Calculated properties

According to r²SCAN, SnPb3S3Se (Cm) has a volume of 27.0 Å³/atom.

According to OFR2, cubic CuGaY₂ (No. 225) has a calculated band gap of 0.00 eV.

At the PET-OMAD-S (machine-learned potential) level, In3Al2GaP6 (C2/m) shows a volume of 18.2 Å³/atom.

At the GGA-PBEsol level, monoclinic AlGe₂O₇Sc (No. 5) shows a lowest optical phonon at the zone centre (negative if imaginary) of 28.63 cm⁻¹, a mean electronic relative permittivity of 3.773 and a long-wavelength refractive index (mean over directions) of 1.942.